formula, space group, method, remark, ΔE_mix vs. Pmc21 InGaN2 and Pmc21 InGaAs2 [meV atom⁻¹]
orthorhombic InGaAsN, "Pmc2_1, orthorhombic", revPBE, doubtful: it includes the strain energy of another functional's geometry, 107.7